DFT results

Si [#227], Ni_Si at the 60° perfect dislocation, Burgers vector 1/2⟨110⟩, line along ⟨110⟩, glide plane (111), core structure: glide set, with a 5/7 ring and its core atoms paired along the line, one defect per 15.4 Å of line
functional: r²SCAN
remark: this method missed its lab check
binding energy to the dislocation (positive if they attract, charge 0): 1.94 eV

GaN [#186], Ni_Ga at the perfect basal screw dislocation, Burgers vector 1/3⟨11-20⟩, line along ⟨11-20⟩, core structure: shuffle set, in the middle of a six-membered ring, one defect per 12.7 Å of line
functional: r²SCAN
remark: this method missed its lab check in Si
binding energy to the dislocation (positive if they attract, Fermi level 0.16 eV above the valence band): 0.71 eV
binding energy to the dislocation (positive if they attract, Fermi level 2.15 eV above the valence band): 0.93 eV

BAs [#216], substitutional P on the B site at the As-core 30° Shockley partial, Burgers vector 1/6⟨112⟩, line along ⟨110⟩, glide plane (111), core structure: glide set, with its core atoms paired along the line, one defect per 13.5 Å of line
functional: r²SCAN
remark: this method missed its lab check in Si
binding energy to the dislocation (positive if they attract, Fermi level 0.11 eV above the valence band): 0.50 eV
binding energy to the dislocation (positive if they attract, Fermi level 0.7 eV above the valence band): 1.49 eV

Zr [P63/mmc], V on Zr's site at the prismatic ⟨a⟩ edge dislocation, Burgers vector 1/3⟨11-20⟩, line along [0001], glide plane (1-100), one defect per 10.2 Å of line
functional: r2SCAN on PBEsol geometries
remark: this method missed its lab check in other metals
binding energy to the dislocation (positive if they attract): 0.70 eV

InP [#216], germanium replacing indium at the phosphorus core of the Lomer edge dislocation, Burgers vector 1/2⟨110⟩, line along ⟨110⟩, glide plane (001), core structure: 5/7 ring, one defect per 16.7 Å of line
functional: HSE06 on r2SCAN geometries
remark: the same calculation in r2SCAN missed its lab check in Si; includes the potential of a charged line, which depends on the cell; the crystal between the cell's cores is strongly sheared
binding energy to the dislocation (positive if they attract, Fermi level 0.44 eV above the valence band): 0.61 eV
binding energy to the dislocation (positive if they attract, Fermi level 0.91 eV above the valence band): 0.61 eV

Ge [Fd-3m], interstitial Ni at the 30° Shockley partial, Burgers vector 1/6⟨112⟩, line along ⟨110⟩, glide plane (111), core structure: glide set, with its core atoms paired along the line, one defect per 16.1 Å of line
functional: HSE06 on r2SCAN geometries
remark: the same calculation in r2SCAN missed its lab check in Si; an electronic state is unsure
binding energy to the dislocation (positive if they attract, charge 0): 0.53 eV

Ta [#229], Ta-site Sc impurity at the edge dislocation (b = 1/2⟨111⟩), b = 1/2⟨111⟩, line direction ⟨112⟩, slip plane (110), defect spacing of 8.0 Å along the line
functional: r2SCAN on PBEsol geometries
remark: this method missed its lab check
binding energy to the dislocation (positive if they attract): 0.67 eV

Au [#225], Au-site Zr impurity at the edge dislocation (b = 1/2⟨110⟩), b = 1/2⟨110⟩, line direction ⟨112⟩, slip plane (111), defect spacing of 10.0 Å along the line
functional: GGA-PBEsol
remark: the same calculation in r2SCAN missed its lab check in other metals
binding energy to the dislocation (positive if they attract): 0.07 eV

SiC [#186], interstitial Ni atom at an edge-type threading dislocation (a-type), polytype 4H, 1/3⟨11-20⟩(1-100) slip system, ξ = [0001], minimum-energy core among those found, linear defect density of 1 per 10.1 Å
functional: HSE06 on r2SCAN geometries
remark: the same calculation in r2SCAN missed its lab check in Si; the clean core has a lower form, which was corrected for; may not be converged with the cell's size; a better reconstructed core would probably bind less
binding energy to the dislocation (positive if they attract, Fermi level 0.97 eV above the valence band): 6.37 eV
binding energy to the dislocation (positive if they attract, Fermi level 1.89 eV above the valence band): 6.64 eV

GaAs [F-43m], C on Ga's site at the As core of the Frank partial of vacancy type, Burgers vector 1/3⟨111⟩, line along ⟨110⟩, fault plane (111), lowest core structure found, one defect per 16.0 Å of line
functional: HSE06 on r2SCAN geometries
remark: the same calculation in r2SCAN missed its lab check in Si; the clean core has a lower form, which was corrected for
binding energy to the dislocation (positive if they attract, Fermi level 0.26 eV above the valence band): 1.04 eV
binding energy to the dislocation (positive if they attract, Fermi level 1.22 eV above the valence band): 1.84 eV

GaSb [#216], substitutional S on the Sb site at the Ga-core 30° Shockley partial, Burgers vector 1/6⟨112⟩, line along ⟨110⟩, glide plane (111), core structure: glide set, with its core atoms paired along the line, one defect per 17.3 Å of line
functional: r²SCAN
remark: this method missed its lab check in Si; includes the potential of a charged line, which depends on the cell
binding energy to the dislocation (positive if they attract, Fermi level 0.09 eV above the valence band): 0.47 eV
binding energy to the dislocation (positive if they attract, Fermi level 0.36 eV above the valence band): 0.47 eV

W [#229], Mn replacing W at a ⟨100⟩ dislocation of edge character, ⟨100⟩(011) slip system, dislocation line along ⟨011⟩, one defect every 8.9 Å along the dislocation
functional: RPBE on PBEsol geometries
remark: the same calculation in r2SCAN missed its lab check
binding energy to the dislocation (positive if they attract): 1.70 eV

Nb [#229], substitutional Zn on the Nb site at the 1/2⟨111⟩ screw dislocation, 1/2⟨111⟩ dislocation, line along ⟨111⟩, one defect every 8.5 Å along the dislocation
functional: GGA-PBEsol
remark: the same calculation in r2SCAN missed its lab check in other metals
binding energy to the dislocation (positive if they attract): 0.10 eV

C [Fd-3m], interstitial B at the Lomer edge dislocation, Burgers vector 1/2⟨110⟩, line along ⟨110⟩, glide plane (001), core structure: 5/7 ring, one defect per 10.1 Å of line
functional: r²SCAN
remark: this method missed its lab check in Si; the crystal between the cell's cores is strongly sheared
binding energy to the dislocation (positive if they attract, charge -1): 7.61 eV
binding energy to the dislocation (positive if they attract, charge 0): 6.93 eV